Computed values

[r2SCAN+rVV10] hydroxylated α-Al2O3(0001), with 15.3 bridging OH per nm², reaction O-H* + GeBr4 → O-GeBr3* + HBr (first ligand exchange), 1.37 nm² cell: vacuum-referenced highest occupied level of the unreacted slab = -5.57 eV, position of the initial slab's lowest empty electronic state relative to E_vac = -0.60 eV, slab HOMO energy vs. vacuum after reaction (any gas-phase product removed) = -6.10 eV, slab LUMO energy relative to vacuum after the reaction step (any gaseous product removed) = -3.30 eV
[rev-vdW-DF2] low-cristobalite SiO2(101) (single-silanol coverage: 4.9 nm⁻²), band of the torsion of OH bonded to Hf (the lower in wavenumber of 2 such; one mode per cell) at the reacting site after the step O-Hf(C5H5)(NMe2)(OH)* + H2O → O-Hf(C5H5)(OH)2* + HNMe2 (earlier: HfCp(NMe2)3 binds at O-H and loses NMe2 as HNMe2, then H2O replaces the grafted group's NMe2 with OH, releasing HNMe2), 1.6 nm² cell (remark: such values missed their lab check in r2SCAN+rVV10; the product may have lower forms; less sure, as it couples to atoms that were held): harmonic normal-mode frequency = 463 cm-1
[LAK on r2SCAN geometries] a-InGaO (In:Ga = 1:2), O atom (bonded to 2 In and 2 Ga; 3.51 Å from the defect) at interstitial H (charge -1; as a hydroxyl; nearest metals Ga at 2.5 Å, Ga at 2.6 Å, In at 2.9 Å, In at 3.1 Å and Ga at 3.3 Å) (remark: such values missed their lab check; a learned potential made the glass; it may ionize in a larger cell; metals trap two of the electrons, and in HSE06 such forms are almost never as stable as charge +1): ¹⁷O QCC (C_Q) = -1.94 MHz
[PBEsol on HSE06 geometries] monoclinic HfO2 in P21/c, vanadium (V, which isn't a vacancy) on Hf's site, charge +2, spin 1/2, about C1 symmetry, nucleus: Hf with 7 O at 2.01 to 2.29 Å, 2.14 Å from the atom with the most spin (remark: a lower, rearranged state exists): ∫(ρ↑ − ρ↓) dV over the atom's Voronoi cell = -0.008 electrons
[r2SCAN+rVV10] pyridine adsorbed on a free monolayer of MoSe2, coverage 0.66 per nm², intact: nearest nonbonded approach of adsorbate C to surface Se = 3.47 Å
[r2SCAN on r2SCAN+rVV10 geometries] bare (010)-oriented β-Ga2O3 surface, C atom (in C4H12NSi; bonded to 3 H and N; 2.3 Å above the adsorbate-free surface's top heavy atom) of reacted SiMe2(NMe2)2 (split into C4H12NSi (on Ga and O) and C2H6N (on Ga)), coverage 0.73 per nm² (remark: the surface is metastable, as it has a lower form; other products may be lower): ground-state QTAIM charge of C = 0.25 e, q_Bader(C) with the core hole (hole charge included) = -0.82 e, Bader electrons gained by the adsorbate upon core-hole creation (overestimates the charge transfer) = 0.15
[r2SCAN on HSE06 geometries] monoclinic ZrO2 in P21/c, N on O's site next to Ta on Zr's site, charge +1, spin 1/2, on the O site with 3 Zr at a mean 2.09 Å, about C1 symmetry (remark: this charge is never the stable one): total spin-up minus spin-down population of the N atoms = 0.82 electrons, total spin-up minus spin-down population of the O atoms = 0.21 electrons, total spin-up minus spin-down population of the Ta atoms = -0.02 electrons, total spin-up minus spin-down population of the Zr atoms = -0.01 electrons
[DLPNO-CCSD(T)/CBS//B3LYP-D4 plus ωB97M-V/SMD solvation] aqueous Si-C bond scission in Si(OH)2F-CH3 (low-k OSG cluster model) by 2 HF, 3 further explicit waters, etchant at 1 mol/L, its parts already together, associative path (remark: this method missed its lab check): relative Gibbs energy of the pre-reactive complex (25 °C, separated reactants as zero) = 21.7 kJ mol⁻¹, free energy of the Si–F bond-forming transition state TS1 relative to the isolated reactants at 25 °C = 62.7 kJ mol⁻¹, G_rel of the 1st intermediate (adduct, T = 25 °C, referenced to separated reactants) = 47.2 kJ mol⁻¹, ΔG(TS2) vs. separated reactants (Si–F formation, 2 H transfers, 25 °C) = 101.5 kJ mol⁻¹, G(INT2, adduct) − G(separated reactants) at 25 °C = 26.3 kJ mol⁻¹, Gibbs free energy of TS3 relative to separated reactants, Si-C cleavage with H transfer, at 25 °C = 144.9 kJ mol⁻¹
[PBE0-D3(BJ)//ωB97X-D3(BJ)] gas-phase conversion of GeH4 to GeH3PH2 via protonolysis by PH3 with release of H2 (remark: the same calculation in ωB97M-V missed its lab check on activation energies): singlet TS enthalpy relative to isolated reactants (T = 298 K) = 226.8 kJ mol⁻¹
[PBEsol ΔSCF on r2SCAN+rVV10 geometries] clean Ge(100)-p(2×2) surface with asymmetric dimers, surface Ge atom (bonded to 3 Ge, and to Ti of the adsorbate; 0.4 Å below the adsorbate-free surface's top heavy atom) beside intact adsorbed TiCl4, coverage 0.78 per nm² (remark: its lab check passed, but had no case like this; a 3p hole stands in for the 3d one): binding energy Eb of the germanium 3d5/2 level with respect to the vacuum level of the surface without adsorbates (calibrated to one measured line) = 33.58 eV, Ge 3d5/2 relative binding energy (substrate line set to zero) = -0.24 eV
[DFT (r2SCAN)] α-quartz GeO2 in P3121, no. 152, O-site Br (BrO) (remark: this charge state isn't settled): distance between Br and its nearest neighbor O in the +3 charge state = 2.03 Å, Br off-site displacement, q = +3 = 1.54 Å, distance between Br and its nearest neighbor Ge in the +1 charge state = 2.26 Å, Br off-site displacement, q = +1 = 0.48 Å, distance between Br and its nearest neighbor Ge in the 0 charge state = 2.24 Å, Br off-site displacement, q = 0 = 0.50 Å
[RPBE//rev-vdW-DF2] reaction Al(C2H5)2(acac)* → Al(C2H5)(acac)* + C2H5* on Al/Cu-terminated θ-CuAl2(101), acac: acetylacetonate (remark: the saddle has no imaginary mode on a rigid slab; the surface itself rearranges; the barrier may be too low, as DFT didn't follow the whole path; the barrier may be far too high, as the path may not begin at the reactant's lowest pose; the reactant is unbound in this method, so this means little): forward barrier Ea,fwd, referenced to the adsorbed reactant = 1.11 eV
[DFT (r2SCAN)] amorphous In-Ga-Zn-O (In:Ga:Zn = 2:1:3), In atom (bonded to 6 O; 3.69 Å from the defect) at an O vacancy holding one H (charge -1; as H on metal; the missing O was bonded to 2 In and 1 Ga; nearest metals Ga at 2.0 Å, In at 2.4 Å, In at 2.4 Å, Zn at 3.1 Å and Ga at 3.1 Å) (remark: not checked against measurements; a learned potential made the glass; it may ionize in a larger cell; metals trap two of the electrons, and in HSE06 such forms are almost never as stable as charge +1; includes a lasting rearrangement of the glass; without the cell's charged background, about 0.2 eV higher per unit of positive charge; with the core hole its sign may differ): In 1s binding energy shift in the initial-state approximation, relative to the In mean in the pristine film = -0.09 eV, initial-state In 1s core-level binding energy shift relative to the same atom in the defect-free structure = -0.04 eV
[PBEsol on HSE06 geometries] HfZrO4 in Pc, Au on Hf's site, polar orthorhombic phase, Hf and Zr in alternate (001) planes, charge -2, spin 1/2, about C1 symmetry, nucleus: O with 1 Hf at 2.01 Å, 1 Zr at 2.10 Å and 1 Au at 2.16 Å, 2.16 Å from the atom with the most spin: isotropic hyperfine parameter a for ¹⁷O = -61.1 MHz, ¹⁷O anisotropic HFCC A_aniso (A∥ = A_iso + 2A_aniso) = -18.2 MHz, e²qQ/h for ¹⁷O = -4.25 MHz, ∫(ρ↑ − ρ↓) dV over the atom's Voronoi cell = 0.119 electrons
[harmonic transition-state theory on r2SCAN+rVV10//rev-vdW-DF2] Al(CH3CH(CH2)CH3)2* + Ti(CH3)Cl3* → Al(CH3CH(CH2)CH3)2Cl* + Ti(CH3)Cl2* on the Al-terminated Al3Ti(110) surface (remark: the same calculation in rev-vdW-DF2 missed its lab check on barriers; may include the slab's own magnetism; only an estimate, as no saddle converged): log10 of the forward rate coefficient in s⁻¹ per surface site at 200 °C, for unit coverages of the reactants = 8.4, log10 of the forward rate coefficient in s⁻¹ per surface site at 300 °C, for unit coverages of the reactants = 9.1, log10 of the forward rate coefficient in s⁻¹ per surface site at 400 °C, for unit coverages of the reactants = 9.7, log10 kb (s⁻¹ per site, unit coverages) at 300 °C = 10.4
[harmonic transition-state theory on rev-vdW-DF2] surface reaction CCHCHCHC_ads → CHCHCHC_ads + C_ads over Rh(100) (remark: this method missed its lab check on barriers): log10(k1/s⁻¹), forward step, T = 200 °C = 0.3, log10(k1/s⁻¹), forward step, T = 300 °C = 2.6, log10(k1/s⁻¹), forward step, T = 400 °C = 4.2, log10 kb (s⁻¹ per site, unit coverages) at 300 °C = -0.8
[DFT (r2SCAN)] amorphous In-Ga-Zn oxide (In:Ga:Zn = 10:1:1), O atom (bonded to 3 In and 1 Zn; 3.53 Å from the defect) at interstitial H (charge -1; as a hydroxyl; nearest metals In at 2.3 Å, Zn at 2.4 Å, In at 2.5 Å, In at 2.7 Å and In at 2.9 Å) (remark: not checked against measurements; a learned potential made the glass; it may ionize in a larger cell; metals trap two of the electrons, and in HSE06 such forms are almost never as stable as charge +1; includes a lasting rearrangement of the glass; without the cell's charged background, about 0.2 eV higher per unit of positive charge; with the core hole its sign may differ): O 1s binding energy shift in the initial-state approximation, relative to the O mean in the pristine film = 0.22 eV, initial-state O 1s core-level binding energy shift relative to the same atom in the defect-free structure = -0.01 eV
[transition-state theory on HSE06-D3(BJ)//r2SCAN+rVV10] adsorbate-free wurtzite-type ZnO(10-10), etch step CH2F2(g) → CH2F (on 1 O and 1 Zn) + F (on 1 Zn), with the surface's Zn-O formed, and Zn-O parted (CH2F2 breaking its C-F bond), 1.34 nm² cell (remark: not checked against measurements): log base 10 of the number of barrier crossings per second per open site from the gas at 25 °C and 1 Torr = -17.3, log base 10 of the number of barrier crossings per second per open site from the gas at 250 °C and 1 Torr = -9.1, log base 10 of the number of barrier crossings per second per open site from the gas at 600 °C and 1 Torr = -4.4, common logarithm of the rate coefficient in s⁻¹ for crossing the barrier from the adsorbed state at 25 °C = -14.7, common logarithm of the rate coefficient in s⁻¹ for crossing the barrier from the adsorbed state at 250 °C = -2.9, common logarithm of the rate coefficient in s⁻¹ for crossing the barrier from the adsorbed state at 600 °C = 3.4
[DD-r2SCAN] rutile TiO2 in P42/mnm, Au on Ti's site, net spin 1 μB at charge 0 and 0 μB at charge -1, in a metastable form at charge 0 and -1 (remark: one charge is never the lowest (negative U); depends on the cell's size; a lower state was found; such values missed their lab check): vertical transition energy for radiative electron capture, initial charge state 0 = 0.89 eV, vertical defect-to-conduction-band transition energy, initial charge -1 = 2.97 eV
[LAK on r2SCAN geometries] a-InGaO (In:Ga = 1:5), O atom (bonded to 2 In and 1 Ga at 1.81 to 2.17 Å), defect-free, quenched sample 4 (remark: such values missed their lab check; a learned potential made the glass): ¹⁷O QCC (C_Q) = 4.58 MHz
[LAK] Ni2AuSn4 in R-3m, no. 166 (remark: not checked against measurements): a-axis ρ₀λ figure of merit in the constant-mean-free-path approximation = 11.3 ×10⁻¹⁶ Ω m², ρλ along the c axis at constant λ = 29.4 ×10⁻¹⁶ Ω m², ρλ averaged over directions at constant λ = 14.2 ×10⁻¹⁶ Ω m²
[RPBE-D3//r2SCAN+rVV10] Mo(C6H6)2 adsorbed on Si(100)-(2×1), with one OH and one H on each dimer, and every OH on the same side of the row, coverage 0.85 per nm², intact (remark: not checked against measurements; the surface is metastable, as it has a lower form): adsorption energy, defined as E(adsorbate/surface) − E(surface) − E(free adsorbate) = -0.83 eV
[harmonic transition-state theory on r2SCAN+rVV10//rev-vdW-DF2] the reaction MoO2Br2* → MoOBr2* + O* on Si-terminated Mo5Si3(110) (remark: the same calculation in rev-vdW-DF2 missed its lab check on barriers; it probably has a faster way to split): log10(k1/s⁻¹), forward step, T = 200 °C = 8.5, log10(k1/s⁻¹), forward step, T = 300 °C = 9.3, log10(k1/s⁻¹), forward step, T = 400 °C = 9.9, log10 kb (s⁻¹ per site, unit coverages) at 300 °C = -0.4, log10 of the reaction probability per incident gas molecule at 300 °C = 0.0
[HSE06 at r2SCAN's lattice] cubic GaAs, B-vacancy pair (BGa–VAs), charge +1, Cs symmetry, local vibrational mode: the highest of 3: harmonic wavenumber for a supercell of 64 lattice sites with single-k-point sampling = 637 cm-1
[DFT (PBEsol)] Pca2₁ HfO2 with 6.25% Lu on cation sites, compensated by vacancies on 1.56% of O sites, (111) film at 0% biaxial strain, one quasi-random Hf30Lu2O63 cell, single domain, axis 1 the long one and 3 along the polarization as counted from fluorite (remark: not checked against measurements): elastic tensor component C44 = 85 GPa, elastic tensor component C55 = 82 GPa, elastic tensor component C66 = 120 GPa
[ωB97M-V//r2SCAN+rVV10] AlF3(s) in R-3c, etch reaction AlF3(s) + 3 CF3COOH(g) → Al(CF3COO)3(g) + 3 HF(g) (remark: only r2SCAN+rVV10 has a lab check's verdict): overall reaction energy, normalised to the number of atoms removed = 3.21 eV
[HSE06 (partly with r2SCAN force constants) + T-matrix and Boltzmann transport] ZnInGaO4 in R3m, no. 160, In-site Co (CoIn), ordered model, charge +1, 1 unpaired electron, no free-carrier scattering, 1e20 defects/cm³ (remark: the same calculation in r2SCAN missed its lab check on dopants that give free carriers; the defect's scattering is probably a little low; leaves out scattering by the defect's spin or reorientation; the change in the bonds probably reaches beyond the atoms calculated; the real, disordered material conducts heat much less well): average phonon-defect scattering rate at 0.5 THz = 0.016 ns⁻¹, average phonon-defect scattering rate at 1 THz = 0.26 ns⁻¹, average phonon-defect scattering rate at 1.5 THz = 1.4 ns⁻¹, average phonon-defect scattering rate at 2 THz = 3.7 ns⁻¹, average phonon-defect scattering rate at 3 THz = 48 ns⁻¹, average phonon-defect scattering rate at 4 THz = 73 ns⁻¹
[r2SCAN+rVV10] BaF2(111) facet, reaction Ba* + 2 F* + 2 SiH4(g) → Ba vacancy + BaH2(g) + 2 SiH3F(g) at a top Ba atom (originally bonded to 7 F), 1.48 nm² cell (remark: this method missed its lab check on which materials etch): overall reaction energy, normalised to the number of atoms removed = 8.54 eV
[harmonic transition-state theory on r2SCAN+rVV10//rev-vdW-DF2] H2(ads) → 2 H(ads) on the Ir(211) surface with a preadsorbed hfac coverage of 2.2 nm⁻², 1.82 nm² cell, hfac: hexafluoroacetylacetonate (remark: the same calculation in rev-vdW-DF2 missed its lab check on clean surfaces' barriers; any barrier to entering the layer is left out; the saddle is mainly another motion than the bond's breaking): log10 of the reactive sticking coefficient at 300 °C, neglecting site blocking by the layer = 0.0
[r2SCAN+rVV10 on rev-vdW-DF2 geometries] (111) face of bare aluminum, ordered monolayer of the phosphonic acid C18H39O3P (R-PO(OH)2 → RPO3* + H2, R = octadecyl) (remark: this kind of calculation missed its lab check; at one density or more, the molecules pull a cation off the surface, and may etch it): surface coverage that minimizes the energy per molecule (out of 3.63, 4.15 and 4.84) = 4.84 molecules/nm²
[HSE06 on r2SCAN geometries] interstitial yttrium impurity in amorphous hydrogenated carbon (a-C:H, 36% H), mean over cells' lowest sites (remark: not checked against measurements; the glass is a bond-switching model; charge or spin leaves the guest in some cells; inside a band): (+1/+2) double donor level above the valence band = -0.40 eV
[r2SCAN ΔSCF on HSE06 geometries] (110) In0.5Ga0.5As capped with Al2O3, Al atom (bonded to 1 F at 1.74 Å and 4 O at 1.82 to 1.89 Å; bonded to the added F; 2.4 Å into the amorphous Al2O3 from the interface) at an As dangling bond (backed by two Ga and one In) with added F (charge 0; 0.3 Å into the amorphous Al2O3 from the interface) in a stack (remark: atoms' shifts narrowly missed their lab check; one small model of the interface; the alloy is an ordered stand-in; the passivant doesn't stay bonded at the defect; the defect has rebonded away from its first site; the frozen core made Al's shifts 12% off in test molecules): Al 2p chemical shift from the average binding energy in the bulk-like region of the amorphous Al2O3 in the absence of the defect = -0.61 eV